{"compound": "YZnAsO", "space_group": "P4/nmm, no. 129", "method": "HSE", "formation enthalpy [eV/atom]": -1.96}
{"compound": "Ti10Si3B17", "space_group": "P-3m1", "method": "r²SCAN", "formation enthalpy [eV/atom]": -0.96}
{"compound": "Ca2CrTc2O12", "space_group": "C2/c, no. 15", "method": "r²SCAN", "formation enthalpy [eV/atom]": -2.11}
{"compound": "Bi2Te", "space_group": "P-3m1, no. 164", "method": "r2SCAN+D4", "formation enthalpy [eV/atom]": -0.15}
{"compound": "ZrCuSb2", "space_group": "Pmmn, no. 59", "method": "r²SCAN", "formation enthalpy [eV/atom]": -0.38}
{"compound": "Sr2RhH6", "space_group": "Fm-3m", "method": "r²SCAN", "formation enthalpy [eV/atom]": -0.65}
{"compound": "silver(I) phosphate", "space_group": "P-43n, no. 218", "method": "r²SCAN", "formation enthalpy [eV/atom]": -1.22, "expt.": "formation enthalpy = -988.31 kJ/mol"}
{"compound": "ordered BeTe0.5Se0.5", "space_group": "P4_12_12, no. 92", "method": "r2SCAN+rVV10", "formation enthalpy [eV/atom]": -0.61}
{"compound": "GaOF", "space_group": "P41212", "system": "no spin", "method": "r2SCAN+rVV10", "formation enthalpy [eV/atom]": -2.47}
{"compound": "NdRuHgSi", "space_group": "P4/nmm, no. 129", "method": "r²SCAN", "formation enthalpy [eV/atom]": -0.67}
{"compound": "Li5Pd3H5", "space_group": "P4/mmm, no. 123", "method": "r²SCAN", "formation enthalpy [eV/atom]": -0.44}
{"compound": "BaMgPd", "space_group": "P4/nmm, no. 129", "method": "r²SCAN", "formation enthalpy [eV/atom]": -0.49}
{"compound": "Ni6Pt24TlPb", "space_group": "P4/mmm, no. 123", "method": "r²SCAN", "formation enthalpy [eV/atom]": -0.07}
{"compound": "D019 Fe3Sn", "space_group": "P6_3/mmc, no. 194", "method": "r²SCAN", "formation enthalpy [eV/atom]": 0.07}
{"compound": "ThZr2N", "space_group": "Cmmm, no. 65", "method": "r²SCAN", "formation enthalpy [eV/atom]": -0.96}
{"compound": "La4Si4O13", "space_group": "P-1", "method": "r²SCAN", "formation enthalpy [eV/atom]": -3.39}
{"compound": "Cs3IrSn12", "space_group": "Fm-3, no. 202", "method": "r2SCAN+rVV10", "formation enthalpy [eV/atom]": -0.14}
{"compound": "Sc8Si4S5", "space_group": "C2/m", "method": "r²SCAN", "formation enthalpy [eV/atom]": -1.42}
{"compound": "InHF2", "space_group": "Pnma, no. 62", "method": "r2SCAN+rVV10", "formation enthalpy [eV/atom]": -1.78}
{"compound": "Ba2MnO3", "space_group": "Pnma, no. 62", "method": "r2SCAN+U", "formation enthalpy [eV/atom]": -2.57}
{"compound": "BaPt2Zn2", "space_group": "I4/mmm, no. 139", "method": "r²SCAN", "formation enthalpy [eV/atom]": -0.71}
{"compound": "Mg3HfTa6O20", "space_group": "P2/c, no. 13", "method": "HSE", "formation enthalpy [eV/atom]": -3.04}
{"compound": "Zr2Ni3Pd3", "space_group": "P3m1, no. 156", "method": "r²SCAN", "formation enthalpy [eV/atom]": -0.60}
{"compound": "GaTi4Ge2AsO16", "space_group": "Pmma, no. 51", "method": "r²SCAN", "formation enthalpy [eV/atom]": -2.50}